Compound; System; Theory; Remark; C_Q(¹⁷O) [MHz]
amorphous indium gallium zinc oxide with an atomic ratio of In:Ga:Zn = 1:3:2; "O atom (bonded to 1 In, 1 Ga and 1 Zn; 3.05 Å from the defect) at an O vacancy (charge +2; the missing O was bonded to 1 In, 1 Ga and 1 Zn; nearest metals Zn at 2.4 Å, In at 2.5 Å, Ga at 2.8 Å, Zn at 3.1 Å and Zn at 3.3 Å)"; HSE06 on r2SCAN geometries; "such values missed their lab check; a learned potential made the glass"; 5.30